Computed values

Crystal, Space group, Case, Theory, Result
ZrSiC2, P3m1, "substitutional Nb impurity at the Zr site (Nb_Zr), substitution level 1/9", HSE, calculated widest band gap in the vicinity of the Fermi level 1.258 eV; calculated E_LUMO − E_HOMO 0.000 eV
Rb3FeO3, C2/m, -, B3LYP, calculated widest band gap in the vicinity of the Fermi level 3.576 eV; calculated E_LUMO − E_HOMO 3.576 eV; max. atomic spin moment ms 3.789 μB